First-principles data

monoclinic InTaS2Se2 (#14), As-on-S substitution, with 25% arsenic
functional: revPBE
remark: doubtful: the average over energy may be far from the value at the Fermi level itself, and can even change the other way
density of states within about 0.4 eV of the Fermi level: 0.338 states/eV per atom

rhombohedral ordered Ge0.875Si0.125 (#146)
functional: DFT-PBE
density of states within about 0.4 eV of the Fermi level: 0.186 states/eV per atom

C1b MnPtSn, vanadium-on-Mn substitution, 1/8 substitution
functional: DFT-PBEsol
remark: doubtful
density of states within about 0.4 eV of the Fermi level: 0.461 states/eV per atom
spin polarisation near the Fermi level: 8.27 %
net spin moment of the cell: 23.43 μB
largest spin moment on one atom: 3.613 μB

hexagonal NaCuAs (#194), neutral Na-site vacancy, simulation box of 24 atoms
functional: DFT-r2SCAN
density of states within about 0.4 eV of the Fermi level: 0.618 states/eV per atom

rhombohedral ordered Al0.5In0.5 (#166), Ga-on-In substitution, 1/16 substitution
functional: rSCAN
remark: doubtful: the k-mesh, or the interpolation on it, may be too coarse
density of states within about 0.4 eV of the Fermi level: 0.302 states/eV per atom

TiNb2TaC4 (P2/m), Hf substituting for Nb (site 1 of 2), 25% Hf
functional: DFT-PBE
density of states within about 0.4 eV of the Fermi level: 0.326 states/eV per atom

trigonal Pt2CuAl6 (#164), neutral Al-site vacancy (next to 6 Al and 4 Pt), simulation box of 36 atoms
functional: DFT-r2SCAN
density of states within about 0.4 eV of the Fermi level: 0.339 states/eV per atom

KCo2In9 (P6/mmm), neutral In vacancy (10-fold site), 24-atom cell
functional: DFT-r2SCAN
density of states within about 0.4 eV of the Fermi level: 0.457 states/eV per atom